{"formula": "α-Ta2C", "sg": "P-3m1", "xc": "RPBE + Boltzmann transport with electron-phonon scattering", "remark": "the same calculation in r2SCAN missed its lab check on Hall coefficients for a constant mean free path", "ordinary weak-field Hall coefficient at 295 K (negative if electron-like) (field along a) [×10⁻¹⁰ m³/C]": -26.8, "ordinary weak-field Hall coefficient at 295 K (negative if electron-like) (field along c) [×10⁻¹⁰ m³/C]": -19.1, "ordinary weak-field Hall coefficient at 295 K (negative if electron-like) (averaged over directions) [×10⁻¹⁰ m³/C]": -24.3, "phonon-limited Hall mobility at 295 K (from the means over directions) [cm²/(V s)]": 160}
{"formula": "CaRh2B2", "sg": "#70", "case": "crystal structure from r²SCAN, cell edges a, b, c in order of increasing length", "xc": "HSE06 + Boltzmann transport with a constant relaxation time", "remark": "the same calculation in r2SCAN missed its lab check on Hall coefficients for a constant mean free path", "ordinary weak-field Hall coefficient at 295 K (negative if electron-like) (field along a) [×10⁻¹⁰ m³/C]": 18.8, "ordinary weak-field Hall coefficient at 295 K (negative if electron-like) (field along b) [×10⁻¹⁰ m³/C]": 7.47, "ordinary weak-field Hall coefficient at 295 K (negative if electron-like) (field along c) [×10⁻¹⁰ m³/C]": -13.0, "ordinary weak-field Hall coefficient at 295 K (negative if electron-like) (averaged over directions) [×10⁻¹⁰ m³/C]": 4.42}
{"formula": "Sc2Ni2In", "sg": "#127", "case": "cell and coordinates from the r²SCAN meta-GGA", "xc": "r²SCAN + Boltzmann transport with a constant mean free path", "remark": "this method missed its lab check; so anisotropic that a polycrystal's value can lie far from the mean", "ordinary weak-field Hall coefficient at 295 K (negative if electron-like) (field along a) [×10⁻¹⁰ m³/C]": -0.771, "ordinary weak-field Hall coefficient at 295 K (negative if electron-like) (field along c) [×10⁻¹⁰ m³/C]": -10.2, "ordinary weak-field Hall coefficient at 295 K (negative if electron-like) (averaged over directions) [×10⁻¹⁰ m³/C]": -3.91}
{"formula": "BaAg", "sg": "#62", "case": "relaxed using the r2SCAN functional, b the shortest axis and a the longest", "xc": "r²SCAN + SOC + Boltzmann transport with a constant relaxation time", "remark": "the same calculation in r2SCAN missed its lab check on Hall coefficients for a constant mean free path; the mean Hall coefficient's sign depends on the scattering that is assumed", "ordinary weak-field Hall coefficient at 295 K (negative if electron-like) (field along a) [×10⁻¹⁰ m³/C]": 6.21, "ordinary weak-field Hall coefficient at 295 K (negative if electron-like) (field along b) [×10⁻¹⁰ m³/C]": -7.88, "ordinary weak-field Hall coefficient at 295 K (negative if electron-like) (field along c) [×10⁻¹⁰ m³/C]": 7.86, "ordinary weak-field Hall coefficient at 295 K (negative if electron-like) (averaged over directions) [×10⁻¹⁰ m³/C]": 2.06}